According to RPBE//rev-vdW-DF2, the decomposition of surface-bound SiI3CH3 to surface-bound CH3 and SiI3 on silicon-terminated Mo5Si3(110) (remark: not checked against measurements) has a ΔrE for separately adsorbed species of -0.13 eV. At the r2SCAN+rVV10 level, the etch step CCl4(g) → C (on 5 W) + 4 Cl (each on 2 W) (CCl4 breaking its C-Cl bond) on bare tetragonal W2N(001), of the β-Mo2N type (1.46 nm² cell) (remark: not checked against measurements; the surface is metastable, as it has a lower form) shows an E(product) − E(separated reactants) of -11.67 eV. According to rev-vdW-DF2, the reaction Si3H8* → SiH3SiHSiH3* + H* on Si-terminated TaSi2(10-12) precovered with 11.8 Si per nm² (1.53 nm² cell) (remark: not checked against measurements) has a ΔrE for separately adsorbed species of -1.18 eV. At the HSE06-D3(BJ)//r2SCAN+rVV10 with a CCSD(T) cluster correction level, the etch step (*O)SiF3 + ClF3(g) → *OClF2 + SiF4(g) (ClF3 breaking the last Si-O back bond; once the site has reacted with 2 HF) on α-cristobalite SiO2(101) with 4.9 F per nm² (1.63 nm² cell) (remark: not checked against measurements; other bonds change too) shows a net energy change from isolated reactants to isolated products of -0.12 eV and a reaction energy from separated reactants to adsorbed products of -0.36 eV. According to r2SCAN+rVV10, the reaction Si-N + H2 → Si-H + H-N of one molecule with one Si-N bond in Hf2Si2O5N2 in non-crystalline form (at one 1.68 Å bond picked as typical, with the attacked Si bonded to 2 O and 2 N, and the leaving N to 2 Si and 1 Hf at angles of 126° and 134° to the bond) (remark: this method missed its lab check on reaction energies; a learned potential made the glass; the search is unsure in glasses with a metal; the attacked bond doesn't fully break) has an energy of the product minus that of the free molecule plus the empty glass of 1.38 eV. At the RPBE//rev-vdW-DF2 level, CH3C(CH2)NH2* → CH3C(CH)NH2* + H* on Al/Cu-terminated θ-CuAl2(101) (remark: not checked against measurements) shows a ΔrE for separately adsorbed species of 0.14 eV. At the rev-vdW-DF2 level, the elementary step BBr3* + * → BBr2* + Br* on Mo(111) (remark: not checked against measurements) shows a ΔrE for separately adsorbed species of -0.75 eV. At the HSE06-D3(BJ)//r2SCAN+rVV10 level, the reaction O-H* + O-In(NMe2)2* → (O)2In(NMe2)* + HNMe2 (later ligand exchange; following O-H* + In(NMe2)3 → O-In(NMe2)2* + HNMe2; the grafted In is bonded to two O of the surface) on bixbyite In2O3(111) with a bridging hydroxyl coverage of 3.4 OH/nm² (1.78 nm² simulation cell) (remark: not checked against measurements) shows a reaction energy to separated products at the most favourable site found of 1.78 eV and a surface reaction energy excluding product desorption of 0.06 eV. According to rev-vdW-DF2//r2SCAN+rVV10, the reaction OH* → O* + H* (ligand's decomposition on a metal; following H2O → OH* + H) on bare Co(0001) (0.84 nm² cell) (remark: not checked against measurements) has an energy change of the reaction of -0.14 eV. At the rev-vdW-DF2//r2SCAN+rVV10 level, the reaction AlMe2(OiPr) → AlMe(OiPr)* + Me* (dissociative adsorption) on bare Rh(111) (0.99 nm² cell) (remark: not checked against measurements; its electronic state is in doubt; r2SCAN+rVV10's magnetism here may be an artefact) shows an energy of the product relative to the separated reactants of -2.33 eV and an E(product, best site found) − E(separated reactants) of -2.44 eV. According to r2SCAN+rVV10, the ligand transfer F* + MoO2Cl2 → Cl* + MoO2FCl, which hands Cl to a top La atom (originally bonded to 9 F) on (0001) surface of LaF3 (in-plane supercell area: 1.33 nm2) (remark: not checked against measurements; other bonds change too) has an energy of reaction between the separated reactants and the separated products of -0.07 eV, a reaction energy from the separated reactants to the adsorbed products, before desorption of -1.40 eV and an E_des of the gaseous product of 1.33 eV. According to rev-vdW-DF2, the NiSi(010) surface step SiCl2I(ad) → SiCl2(ad) + I(ad) (Ni/Si-terminated, cell edges b < a < c) (remark: not checked against measurements) has a ΔrE for separately adsorbed species of -0.80 eV.